| formula | system | method | remark | result |
|---|---|---|---|---|
| F⁻-induced Ge-Ge bond breaking in GeH2(GeH3)-GeH3 (a germanium cluster model) in water | direct reaction in 1 M etchant without forming an adduct, 2 extra explicit solvent waters | ωB97M-V/SMD//B3LYP-D4 | this method missed its lab check; ωB97M-V's barriers for Ge and SiGe are far above those from measured etch rates | ΔG‡ component at 25 °C from the electronic energy in vacuum 7.8 kJ/mol; ΔΔG‡_solv (continuum model, 25 °C) 93.9 kJ/mol; zero-point energy contribution to the Gibbs free energy of activation at 25 °C -8.7 kJ/mol; thermal enthalpy term in the activation free energy at 25 °C 0.9 kJ/mol; -TΔS term in the Gibbs free energy barrier at 25 °C 48.1 kJ/mol |
| cleavage of the Sn–O bond in the tin-oxo resist model cluster Sn(OH)3-OSn(OH)2CH3 by aqueous H3PO4 | extra explicit waters: 3, etchant: 1 M, path: new group binds to the metal first | ωB97M-V/SMD//B3LYP-D4 | this method missed its lab check; rough, as its top isn't a saddle; the metal has fewer neighbors than in many solids, so may react far more easily than its film; the metal may hold too few waters; ωB97M-V's barriers on metals are below measured ones; forms with a further bridge, which can be much lower, were left out | ΔG‡ component at 25 °C from the electronic energy in vacuum 3.3 kJ/mol; zero-point energy contribution to the Gibbs free energy of activation at 25 °C 1.2 kJ/mol; thermal enthalpy term in the activation free energy at 25 °C -3.1 kJ/mol; -TΔS term in the Gibbs free energy barrier at 25 °C 4.4 kJ/mol |
| splitting of Si(CH3)(NH2)2-NHSiH3 (model cluster for SiCN) at its Si–N bond by the HF2⁻ anion together with the NH4⁺ cation in aqueous medium | 3 extra explicit H2O, [preassociated etchant] = 1 M, associative mechanism | ωB97M-V/SMD//B3LYP-D4 | this method missed its lab check; probably overstates the barrier, as another protonated group would leave first; another path, with a much lower barrier, may be taken instead; ωB97M-V's Si-N barriers are far below those from measured etch rates | ΔG‡ component at 25 °C from the electronic energy in vacuum 91.3 kJ/mol; ΔΔG‡_solv (continuum model, 25 °C) -47.2 kJ/mol; zero-point energy contribution to the Gibbs free energy of activation at 25 °C -7.6 kJ/mol; thermal enthalpy term in the activation free energy at 25 °C -3.5 kJ/mol; -TΔS term in the Gibbs free energy barrier at 25 °C 6.1 kJ/mol |
| Si-Ge bond breaking by NH2O⁻(aq) in SiGe modeled as a Si(OH)3-GeH3 cluster | 3 additional explicit H₂O, etchant at 1 mol L⁻¹, associative reaction path | ωB97M-V/SMD//B3LYP-D4 | this method missed its lab check; ωB97M-V's barriers for Ge and SiGe are far above those from measured etch rates | ΔG‡ component at 25 °C from the electronic energy in vacuum 34.8 kJ/mol; ΔΔG‡_solv (continuum model, 25 °C) 0.3 kJ/mol; zero-point energy contribution to the Gibbs free energy of activation at 25 °C 1.0 kJ/mol; thermal enthalpy term in the activation free energy at 25 °C -4.3 kJ/mol; -TΔS term in the Gibbs free energy barrier at 25 °C 9.8 kJ/mol |